Calculated properties

Q: What does the learned potential PET-OMATPES, at its own relaxed structure and not DFT's give for hexagonal MnAl2 (No. 180)?
A: The MLIP-relaxed volume is 14.13 Å³ per atom, the MLIP formation energy (MLIP-relaxed structures) is -0.213 eV/atom and the ML-potential decomposition energy (negative if stable, all structures relaxed with the same potential) is 79 meV per atom.